First-principles data

compound  space group  functional  result
rhombohedral Mg3NiO4  R-3m, no. 166  hybrid DFT (HSE06)  theoretical least direct gap 5.41 eV; density 4.40 g/cm³; energy above competing phases 13 meV/atom
orthorhombic NaMg2F5  Cmcm, no. 63  hybrid DFT (HSE06)  theoretical least direct gap 8.49 eV
rhombohedral Sr3Sb2Te2S4  R-3m, no. 166  a photodiode's simulation (drift-diffusion, with HSE06's gap and AMSET on r2SCAN's bands)  photodiode bandwidth 8.74 GHz; bandwidth-efficiency product 8.74 GHz; saturation current density 3721.5 A/cm²; quantum efficiency at 405 nm 100 %
cubic Y3InN  Pm-3m, no. 221  r2SCAN, from the optical spectrum  plasma energy of the free electrons 3.14 eV
tetragonal K2HgGeTe4  I-42m, no. 121  hybrid DFT (HSE06)  theoretical band gap 1.11 eV
tetragonal Y5SnTe4  I4/m, no. 87  DFT (r2SCAN)  plasma energy in r2SCAN 4.30 eV; resistivity at 300 K of a square wire 8 nm wide in r2SCAN 43.1 μΩ cm; phonon-limited resistivity at 77 K by Ziman's formula in r2SCAN 6.34 μΩ cm; Drude lifetime of the electrons at 300 K in r2SCAN 8.2 fs; rise of the phonon-limited resistivity with temperature at 300 K in r2SCAN 0.347 % per K; ratio of the highest to the lowest resistivity by direction in r2SCAN 1.13
rhombohedral CaBi2Te4  R-3m, no. 166  DFT (r2SCAN)  net magnetic moment 0.00 μB/atom
cubic Zr3SiO8  P-43m, no. 215  DFT (r2SCAN)  lattice thermal conductivity in its best direction at 300 K by the Boltzmann equation in r2SCAN 7.40 W/(m K)